an O vacancy with added N near the interface of amorphous HfO2 on amorphous In3GaZn2O8, 0.5 Å into the amorphous In3GaZn2O8 from interface 2 | HSE06 hybrid DFT (remark: one site in one model; one charge is only metastable; the glass itself may hold the carrier; this method missed its lab check) | +1/0 CTL referenced to the VBM of amorphous In3GaZn2O8 2.39 eV
an O vacancy near the interface of amorphous Al2O3 on amorphous In3GaZn2O8, 0.4 Å into the amorphous Al2O3 from interface 2, at a site bonded to 2 Al + 2 Zn | HISS (remark: one site in one model; one charge is only metastable; a lower structure may be missing; the same calculation in HSE06 missed its lab check) | +2/+1 CTL referenced to the VBM of amorphous In3GaZn2O8 5.18 eV | +2/0 CTL referenced to the VBM of amorphous In3GaZn2O8 3.97 eV